DFT results

* face-centered cubic Pt(100) on a h-YInO₃(101̄0) substrate: r2SCAN+rVV10 (remark: this method failed a lab check: work of separation) work of separation 1.80 J/m²
* Fm-3m LiF(100) on P63/mmc LaSeF(10-10): r2SCAN+rVV10 work of separation 0.282 J/m², shortest nearest-neighbor distance across the interface 1.92 Å, interface dipole potential -0.729 eV
* Pt(001) on GeO2(110) (rutile structure): r2SCAN+rVV10 (remark: this method failed a lab check: a work of adhesion's change between two substrates) work of separation 1.36 J/m², work of adhesion (lesser of the work of separation and twice the metal surface energy) 1.36 J/m², wetting angle 117 degrees
* orthorhombic CsS(011) on an orthorhombic perovskite YScO₃(001) substrate: r2SCAN+rVV10 work of separation 0.558 J/m², shortest nearest-neighbor distance across the interface 2.62 Å, interface dipole potential -2.36 eV
* cubic ZnS(100) on an anosovite-type Ta₃N₅(110) substrate: r2SCAN+rVV10 work of separation 1.03 J/m², shortest nearest-neighbor distance across the interface 1.97 Å, interface dipole potential 0.590 eV
* zircon-type ZrSiO₄(100) on a trigonal BaZnO₂(101̄0) substrate: r2SCAN+rVV10 work of separation 1.68 J/m², shortest nearest-neighbor distance across the interface 2.00 Å, interface dipole potential 2.31 eV
* F-43m GaSb(110) on Fm-3m SnTe(110): r2SCAN+rVV10 work of separation 0.797 J/m², shortest nearest-neighbor distance across the interface 2.73 Å, interface dipole potential 0.136 eV
* cubic LaS(100) on a cubic LiZn(110) substrate, fit 2: r2SCAN+rVV10 work of separation 1.11 J/m², shortest nearest-neighbor distance across the interface 2.51 Å, contact potential across the interface -1.87 eV
* Pm-3n W(100) on Fm-3m Cs2TeBr6(100): r2SCAN+rVV10 (remark: this method failed a lab check: work of separation) work of separation 0.542 J/m²
* Im-3m Ta(100) on F-43m ZnS(100), fit 2: r2SCAN+rVV10 (remark: this method failed a lab check: work of separation) work of separation 3.05 J/m²
* Fm-3m Pt(110) on Pm-3m TiRe(110), fit 3: r2SCAN+rVV10 work of separation 5.44 J/m², shortest nearest-neighbor distance across the interface 2.53 Å, contact potential across the interface 0.829 eV
* SrHfO₃(001) with a Cr(110) overlayer: r2SCAN+rVV10 (remark: this method failed a lab check: a work of adhesion's change between two substrates) work of separation 2.01 J/m², work of adhesion (lesser of the work of separation and twice the metal surface energy) 2.01 J/m², wetting angle 111 degrees
* tetragonal SnO(001) on a eulytine-type Bi₄Ge₃O₁₂(100) substrate: r2SCAN+rVV10 work of separation 0.516 J/m², shortest nearest-neighbor distance across the interface 2.04 Å, interface dipole potential -0.979 eV
* hexagonal GaN(112̄0) on a cubic Mg₂Si(111) substrate: r2SCAN+rVV10 work of separation 1.58 J/m², shortest nearest-neighbor distance across the interface 2.01 Å, interface dipole potential 1.32 eV
* B1 LaBi(100) on a cubic KBr(100) substrate, fit 2: r2SCAN+rVV10 (remark: this method failed a lab check: work of separation) work of separation 0.260 J/m²
* trigonal La₂O₃(0001) on an orthorhombic SrGd₂O₄(001) substrate: r2SCAN+rVV10 work of separation 1.17 J/m², shortest nearest-neighbor distance across the interface 2.30 Å, interface dipole potential 0.154 eV